Calculated properties

Task: estimate the r2SCAN meta-GGA result for tetragonal Si2 Sr1 Ti2 [#139].
Answer: maximum local magnetic moment 0.69 μ_B, net magnetization 0.00 T, magnitude of the spin polarization at the Fermi level 0.00 % and E(lowest non-FM order) − E(FM) -6.3 meV per magnetic atom

Q: What does r2SCAN+rVV10 give for the cubic Bi1 K3 Te3(210) surface [#198]?
A: The surface energy is 0.35 J/m².

Q: What does r2SCAN meta-GGA give for orthorhombic Al4 Ge3 [#20]?
A: The formation energy per atom is 0.04 eV per atom.

Task: estimate the r2SCAN meta-GGA result for monoclinic Cu1 Fe2 Ga7 Ru2 [#5].
Answer: incompressibility 141 GPa

Q: What does r2SCAN+rVV10 give for tetragonal Mg1 Se5 Si2 [#122]?
A: The formation energy per atom is -0.72 eV per atom.

Q: What does r2SCAN meta-GGA give for Ca4SnBi4 [P3m1]?
A: The magnetic moment per atom is 0.00 μB per atom.

Task: estimate the r2SCAN meta-GGA result for triclinic Ba1 Ca1 O5 Pd2 [#2].
Answer: mean atomic volume 14.7 A^3/atom

Task: estimate the r2SCAN meta-GGA result for trigonal Al1 Be2 Li1 O4 [#156].
Answer: incompressibility 183 GPa